Formula  Symmetry  System  Method  Remark  Result
Al3B2P2As3  R3m  -3% biaxial strain in the (11-20) plane  MACE-MPA-0 (machine-learned potential)  -  energy difference ΔE with respect to the unstrained lattice 16.62 meV per atom; ⟨σ∥⟩ (tension positive) -4.787 GPa
As6Ga2In5P  R3m  (0001) plane strained biaxially by +1.5%  GFN1-xTB (tight binding)  -  energy difference ΔE with respect to the unstrained lattice 3.270 meV per atom; ⟨σ∥⟩ (tension positive) 1.319 GPa
B4Fe3LaO12  R32  +1.5% biaxial strain in (0001), no Poisson relaxation  PET-OMat-S (machine-learned potential)  not the ground state  energy difference ΔE with respect to the unstrained lattice 6.580 meV per atom; ⟨σ∥⟩ (tension positive) 6.429 GPa
ordered Ge0.25Si0.75  Pmn21  (010) plane strained biaxially by -1.5%  SevenNet-l3i5 (machine-learned potential)  -  energy difference ΔE with respect to the unstrained lattice 4.881 meV per atom; ⟨σ∥⟩ (tension positive) -2.479 GPa
Al8AsPSb6  Amm2  +3.6% shear strain between [001] and [100]  r2SCAN  -  energy difference ΔE with respect to the unstrained lattice 4.986 meV per atom; τ_shear 1.621 GPa
AlF3  Pm-3m  -2% biaxial strain in the (001) plane  PBEsol  -  energy difference ΔE with respect to the unstrained lattice 11.66 meV per atom; ⟨σ∥⟩ (tension positive) -7.670 GPa
PbSe2Zn  -  2D form, biaxial in-plane strain ε = +1.5%  LDA  -  energy difference ΔE with respect to the unstrained lattice 4.091 meV per atom; average in-plane stress (tensile positive) 1.245 N/m
Ruddlesden–Popper O7Sr3Ti2  -  -1.6% axial strain in the [110] direction  rigid-ion Morse (force field)  -  energy difference ΔE with respect to the unstrained lattice 2.304 meV per atom; uniaxial stress (tension positive) -3.564 GPa
AlSb  F-43m  under uniaxial strain of +1.6% in the [110] direction, other dimensions fixed  PBE  -  energy difference ΔE with respect to the unstrained lattice 1.940 meV per atom; uniaxial stress (tension positive) 1.440 GPa
ordered GaAs0.8Sb0.2  Cm  -1.5% axial strain in the [010] direction  GFN1-xTB (tight binding)  -  energy difference ΔE with respect to the unstrained lattice 1.361 meV per atom; uniaxial stress (tension positive) -1.182 GPa
MoS2Se2W  P-6m2  +3.6% biaxial strain in (0001), no Poisson relaxation  GFN1-xTB (tight binding)  doubtful: it relaxed to a cell whose proportions differ from the given one's by over 8%  energy difference ΔE with respect to the unstrained lattice 27.16 meV per atom; ⟨σ∥⟩ (tension positive) 6.195 GPa
FeGaO6Sb2  R3  -4.5% biaxial strain in (0001), no Poisson relaxation  SevenNet-0 (machine-learned potential)  -  energy difference ΔE with respect to the unstrained lattice 34.11 meV per atom; ⟨σ∥⟩ (tension positive) -10.77 GPa
zincblende HgSe  F-43m  (001) plane strained biaxially by +1.5%  r2SCAN+SOC  -  energy difference ΔE with respect to the unstrained lattice 1.418 meV per atom; ⟨σ∥⟩ (tension positive) 0.527 GPa
SnSiO4  P21  +3% biaxial strain in the (001) plane  PBEsol  -  energy difference ΔE with respect to the unstrained lattice 1.676 meV per atom; ⟨σ∥⟩ (tension positive) 0.763 GPa
MnTa2V  P2/m  (001) plane strained biaxially by -1%  MACE-MPA-0 (machine-learned potential)  -  energy difference ΔE with respect to the unstrained lattice 3.108 meV per atom; ⟨σ∥⟩ (tension positive) -3.268 GPa
hexagonal SeZn  -  +0.8% axial strain in the [0001] direction  MACE-MPA-0 (machine-learned potential)  -  energy difference ΔE with respect to the unstrained lattice 0.451 meV per atom; uniaxial stress (tension positive) 0.757 GPa